Computed values

Compound; Symmetry; System; Functional; Calculated excess of a free layer's least direct gap over its band gap [eV]; Depth of a free layer's highest filled level below the vacuum's [eV]; Step in the vacuum level across a free layer [eV]; Calculated excess of a free layer's band gap over the crystal's [eV]; Net moment of a free layer [μB per nm²]
NaAg2TaTe4; I-42m; -; r2SCAN+rVV10; 0.07; 5.11; 0.00; 0.25; 0
BeHF; P-1; orbitals: Be F H; r2SCAN+rVV10; 0.00; 8.01; 0.00; 0.02; 0